Calculated properties

Ti2NiAl (I4/mmm) | GGA-PBEsol | B0: 137 GPa